DFT results

Calculations on H replacing O in a stack of amorphous HfO2 and amorphous SiO2 between TiN(001) electrodes, O excess 1.7 nm⁻² (2.1 Å from the electrode's outer plane at interface 2 (with the amorphous SiO2), at a site bonded to 1 Si + 1 Ti, 8.6×10¹³ per cm²) with HSE06 (remark: one site in one model; not checked against measurements) yield an E_f(EF,electrode) relative to molecular H2 and molecular O2 of 4.30 eV. Calculations on Ti incorporated in place of Hf in a stack of (010)-oriented monoclinic HfO2 between (110)-oriented molybdenum electrodes with 5.6 additional O per nm² (10.5 Å from the electrode's outer plane at interface 2, in the monoclinic HfO2, at a site bonded to 7 O, 9.4×10¹³ per cm²) with r2SCAN (remark: one site in one model; not checked against measurements) yield a formation energy at the electrode's Fermi level against hcp Ti and hcp Hf of 1.79 eV. With PBEsol, we obtain for a Ru vacancy in a stack of amorphous Al2O3 between Ru(0001) electrodes (4.2 Å inside the electrode from interface 1, at a site bonded to 12 Ru, 10.5×10¹³ per cm²) (remark: one site in one model; not checked against measurements) a ΔHf at the metal electrode's Fermi level, hcp Ru reference of 3.05 eV. Calculations on oxygen interstitial in a TiN(001)/amorphous Al2O3/TiN(001) sandwich with 5.2 additional oxygen atoms per nm² (3.6 Å from the electrode's outer plane at interface 1, in the amorphous Al2O3, 8.6×10¹³ per cm²) with r2SCAN (remark: one site in one model; includes another atom's leaving its site; includes a wider rearrangement of the stack; only one void was searched; not checked against measurements) yield a defect formation energy, EF set by the metal electrode, μ from the total energy of the O2 molecule of -2.03 eV.